crystal & space group & theory & average volume per atom [A^3/atom] \\
\hline
ordered CdS$_{0.5}$Se$_{0.5}$ & P$\bar{4}$m2 & PET-OMAD-S (machine-learned potential) & 26.4 \\